InGaZnO4 in a low-density amorphous state at 4.75 g/cm³, Ga atom (neighbours O at 1.85, 1.87 and 1.89 Å; H at 1.63 Å; nearest metal Ga at 2.81 Å; 1.63 Å from the defect) at an O vacancy holding one H (charge +1; as H on metal; the missing O was bonded to 1 Ga and 2 Zn; nearest metals Ga at 1.8 Å, Zn at 2.1 Å, Zn at 2.8 Å, In at 3.1 Å and Ga at 3.7 Å) by HSE06 ΔSCF on r2SCAN geometries (remark: not checked against measurements; a learned potential made the glass; without the cell's charged background, about 0.2 eV higher per unit of positive charge) → ΔBE(Ga 2p) relative to the Ga mean in the defect-free film 1.01 eV